Simulation summary

Calculations on the (0001) surface of Ti-Ta-Mo compound Ti6Ta2Mo (space group P-3) (8.4 Å film) with HSE06 yield a vacuum work function of 3.34 eV.